SbCl3 (Pnma): calculated and measured properties

Cohesive energy: expt.: 2.61 eV per atom (heats of formation) | calculated: r²SCAN+rVV10 2.78 eV/atom
Density: expt.: 3.14 g/cm³ (from unit cell); 3.1 g/cm³ (298 K); 3.06 g/cm³ (293 K); 3.064 g/cm³ (299 K) | calculated: r²SCAN+D4 3.24 g/cm³; r²SCAN+D3 3.28 g/cm³; r²SCAN+rVV10 3.35 g/cm³
Formation energy: expt.: -382.2 kJ/mol, or -0.9903 eV/atom (formation enthalpy, 298.15 K) | calculated: r²SCAN+rVV10 -1.099 eV/atom; r²SCAN+D4 -1.083 eV/atom; r²SCAN+D3 -1.086 eV/atom